First-principles data

- ordered SbSn0.75Ge1.25 in P2, no. 3: r²SCAN (remark: doubtful: it includes the strain energy of another functional's geometry) E_mix (ref. SbSn2 and SbGe2, both P2) 7.420 meV per atom